Calculated properties

We ran r2SCAN on Sc11Pd4Au9 [Cmmm] and found that its mean atomic volume is 18.8 Å^3/atom.
We ran r2SCAN on Bi2CuMnS5 [Cmc21] and found that its electron occupation of the 6s subshell per bismuth atom is 1.9, its band center ε_6s − EF of occupied Bi states is -10.77 eV, its electron occupation of the 6p subshell per bismuth atom is 2.2, its electron occupation of the 3d subshell per copper atom is 9.6, its band center ε_3d − EF of occupied Cu states is -2.25 eV and its electron occupation of the 3d subshell per manganese atom is 5.3.
When LiSn(NH2)3 [P21/c] is calculated with r²SCAN+rVV10 shifted to the HSE06 gap, the direct optical absorption onset E_onset at 1 μm⁻¹ is 3.79 eV, the calculated absorption onset relative to the band gap is 0.06 eV, the direct optical absorption onset E_onset at 10 μm⁻¹ is 4.03 eV, the α at 589 nm (direct transitions only) is 0.00 per μm and the η_max of an ideal 0.5 μm thick solar cell (direct transitions only) is 0.3 %.
We ran HSE06 on SrLa2O4 [Fd-3m] and found that its calculated band-gap energy is 5.14 eV.